Computed values

Calculations on one impact of a neutral 25 eV H atom on clean MgO(100) surface (θ = 0°, impact parameters 1.09 Å to the topmost O and 1.11 Å to the topmost Mg, T = 0 K, depth z positive into the slab from the highest host atom, z < 0 above it) with r²SCAN molecular dynamics (remark: the slab is thin for this impact; one trajectory, not a mean) yield a projectile depth d(t = 5.8 fs) of 0.64 Å, a projectile depth d(t = 6.7 fs) of 1.23 Å, a projectile depth d(t = 13.2 fs) of 3.33 Å, a projectile depth d(t = 18.4 fs) of 4.56 Å, a projectile depth d(t = 20.2 fs) of 5.42 Å and a projectile depth d(t = 27.8 fs) of 9.65 Å. With r²SCAN molecular dynamics, we obtain for one impact of a neutral 5 eV Cl atom on amorphous SiO2 with 1.4 free OH per nm² (incident along the normal, on a line that passes 0.34 Å from O 0.6 Å below the top and 1.46 Å from Si 1.2 Å below the top, slab at 0 K, depths below the host's highest atom, negative above it) (remark: one trajectory, not a mean; a learned potential made the glass) a projectile depth d(t = 1.3 fs) of -2.69 Å, a projectile depth d(t = 13.3 fs) of -2.05 Å, a projectile depth d(t = 25.3 fs) of -1.42 Å, a projectile depth d(t = 35.8 fs) of -0.96 Å, a projectile depth d(t = 41.8 fs) of -0.78 Å and a projectile depth d(t = 71.8 fs) of -0.31 Å.